Calculations on the recoil ejection of W from the surface of (110) surface of tungsten, initially bare, with 10.6 hydrogen atoms added per square nanometer (outward kick perpendicular to the surface on the W atom (10 W-W plus 3 W-H surface bonds, 1.06 Å below the top atom), 0.85 nm² supercell at 0 K, one trajectory after 11.64 eV recoil) with r2SCAN molecular dynamics yield a kinetic energy of the W along the normal (at 161.51 fs) of 1.37 eV, a kinetic energy of the W along the normal (at 208.18 fs) of 0.95 eV and a kinetic energy of the W along the normal (at 261.05 fs) of 0.76 eV.